Simulation summary

formula & space group & theory & remark & result \\
\hline
CoFe$_{3}$Cr$_{2}$(PO$_{4}$)$_{6}$ & R3 & r2SCAN+U shifted to the HSE06 gap & - & energy at which direct absorption first reaches 1 per micrometre 3.00 eV; calculated E$_{onset}$ − E$_{g}$ 0.00 eV; energy at which direct absorption first reaches 10 per micrometre 3.09 eV; linear absorption coefficient (direct transitions, 589 nm) 0.00 per μm; ideal solar cell efficiency for a 0.5 μm thick absorber with direct absorption only 4.6 % \\
YScMg2Pd4 & R-3m & r²SCAN & - & bare Drude plasma energy 6.02 eV; minimum principal-axis bare plasma energy ħω_p,min 5.74 eV; lowest plasmon frequency 11.88 eV; plasmonic figure of merit −ε′/ε″ at 633 nm 0.53; fraction of incident sunlight absorbed by an opaque specimen 30 %; VLT (10 nm film) 48 % \\
BaCaMgSe3 & Cmcm & HSE & - & calculated smallest direct gap 2.93 eV; calculated E$_{gap}$ with SO coupling 2.71 eV; calculated lowest direct bandgap including spin-orbit interaction 2.89 eV \\
Pd$_{4}$Pt$_{5}$Zn$_{2}$ & C2/m & r²SCAN & - & Pd 4d PDOS per atom integrated over occupied states 9.3; Pd 4d-band center vs. E$_{F}$ (occupied states) -2.81 eV; Pt 5d PDOS per atom integrated over occupied states 9.0; Pt 5d-band center vs. E$_{F}$ (occupied states) -3.12 eV; Zn 3d PDOS per atom integrated over occupied states 10; Zn 3d-band center vs. E$_{F}$ (occupied states) -7.18 eV \\
TaAlSi & Fdd2 & r²SCAN & - & ρλ product along the least favorable axis 17.2 ×10⁻¹⁶ Ω m² \\
LiBeB$_{14}$ & Imma & HSE & - & calculated band gap 0.00 eV \\
Pd$_{8}$SiSb$_{2}$ & C2/m & r²SCAN & - & interband ε$_{2}$ averaged over 800–2500 nm 36 \\
CaMg$_{2}$Ge & P4/nmm & r²SCAN & - & average QTAIM atomic volume of Ca 16.0 Å3; average QTAIM atomic volume of Mg 17.4 Å3; average QTAIM atomic volume of Ge 46.2 Å3 \\
Sr3Cu2O4Cl2 & I4/mmm & r²SCAN & - & pressure derivative of the band gap 2.1 meV/GPa; calculated change in band gap per unit volumetric strain -0.12 eV; calculated change in the smallest direct energy gap per unit volumetric strain -0.75 eV; d ln μ/d ln V of the magnetic moment μ 0.10; hydrostatic bulk modulus 59.0 GPa \\
Y$_{2}$Cu$_{6}$Zn & P-3m1 & r²SCAN & - & enthalpy of formation -0.18 eV atom⁻¹ \\
Ba$_{2}$PrInSe$_{5}$ & Cmc2$_{1}$ & r2SCAN+rVV10 shifted to the HSE06 gap & 4f levels left out & calculated E$_{onset}$ − E$_{g}$ 0.16 eV; energy at which direct absorption first reaches 10 per micrometre 3.28 eV; linear absorption coefficient (direct transitions, 589 nm) 1.5 per μm; ideal solar cell efficiency for a 0.5 μm thick absorber with direct absorption only 20.3 % \\
Ca$_{3}$Ga$_{4}$Si$_{2}$ & C2/m & r²SCAN & - & Ga–Ga nearest-neighbor distance 2.41 angstrom; Ga–Si nearest-neighbor distance 2.45 angstrom; Ca–Ga nearest-neighbor distance 3.08 angstrom \\